Computed values

Pt1 Sn2 Ti6 (space group P6̄2m, hexagonal), substitutional cadmium on the tin site (Cd_Sn), 1 of 6 replaced | SCAN | mean density of states in a window of roughly ±0.4 eV centred on EF: 1.038 states/eV per atom
Al3 Fe2 Si1 (space group Fd3̄m, cubic), substitutional copper on the aluminum site (Cu_Al), 1 of 12 replaced | HSE06 | mean density of states in a window of roughly ±0.4 eV centred on EF: 0.298 states/eV per atom
In1 Pd3 Sn2 (space group C2/m, monoclinic), substitutional gallium on the indium site (Ga_In), 1 of 6 replaced | HSE06 | mean density of states in a window of roughly ±0.4 eV centred on EF: 0.368 states/eV per atom
As1 Ni5 Si1 (space group P4/mmm, tetragonal) | HSE06 | mean density of states in a window of roughly ±0.4 eV centred on EF: 0.385 states/eV per atom
CoCuAl12 (space group Cmmm) | r²SCAN-L | mean density of states in a window of roughly ±0.4 eV centred on EF: 0.385 states/eV per atom
Au4 Pd4 Pt1 (space group I4/mmm, tetragonal) | r²SCAN | mean density of states in a window of roughly ±0.4 eV centred on EF: 0.838 states/eV per atom
Mg4Au6InHg (space group P2/m) | LDA | mean density of states in a window of roughly ±0.4 eV centred on EF: 0.260 states/eV per atom
TaTiRu6 (space group Pmm2) | BEEF-vdW | mean density of states in a window of roughly ±0.4 eV centred on EF: 1.078 states/eV per atom
C1 Ga1 Mo2 (space group R3m, rhombohedral) | PBEsol | mean density of states in a window of roughly ±0.4 eV centred on EF: 0.558 states/eV per atom
N1 S3 Se3 Y8 (space group R3̄m, rhombohedral), neutral yttrium vacancy (V_Y) (5-fold site), 30 atoms per supercell | r²SCAN | mean density of states in a window of roughly ±0.4 eV centred on EF: 0.391 states/eV per atom
Hf2 Te6 V1 (space group P1̄, triclinic) | rVV10 | mean density of states in a window of roughly ±0.4 eV centred on EF: 0.515 states/eV per atom | spin polarization around the Fermi energy: 52.70 % | maximum spin magnetic moment on a single atom: 1.642 μ_B
Ag4Cu5 (space group P3m1), Mg substituting for Ag (site 2 of 4), 25% Mg | N12-SX | mean density of states in a window of roughly ±0.4 eV centred on EF: 0.239 states/eV per atom